Computed values

| formula | symmetry | case | theory | remark | density of electronic states g(E) within roughly 0.4 eV on either side of the Fermi level [states/eV per atom] |
|---|---|---|---|---|---|
| SrCu2Si2 | I4/mmm | Ag substituting for Cu, 1 in 10 | r2SCAN | - | 0.317 |
| Co7 Ge3 Si3 Zr4 | R3m | neutral Co-site vacancy (V_Co) (12-fold site), supercell size: 34 atoms | r²SCAN+rVV10 | doubtful: the average over energy may be far from the value at the Fermi level itself, and can even change the other way | 0.474 |